* monoclinic FeO5SiTi (Cc): DFT (PBEsol) site magnetic moment (max.) 3.36 Bohr magnetons, saturation magnetic polarisation Js 0.00 T, energy of the lowest non-ferromagnetic order relative to the ferromagnetic state -40 meV per magnetic atom
* CrAs (Pnma): DFT (PBE) site magnetic moment (max.) 2.14 Bohr magnetons, saturation magnetic polarisation Js 0.00 T, absolute DOS spin polarization at EF 0.0 %, energy of the lowest non-ferromagnetic order relative to the ferromagnetic state -50 meV per magnetic atom [experiment: ordered moment 1.7 μB (MnP type, for Cr); CrAs (zincblende, F-43m): saturation magnetisation 0.704 T]